First-principles data

Q: What does r2SCAN on HSE06 geometries give for a Hf interstitial defect in diamond cubic Si (space group Fd-3m) (charge 0, spin 1, about C3v symmetry, nucleus: Si with 4 Si at 2.35 to 2.36 Å, 5.95 Å from the atom with the most spin, mean of 6 alike) (remark: the ground state is unsure; sensitive to the k-mesh; the isotropic part lacks core polarization)?
A: The ²⁹Si Fermi contact term is -7.02 MHz and the ²⁹Si dipolar hyperfine coupling T (A∥ = a_iso + 2T) is -0.44 MHz.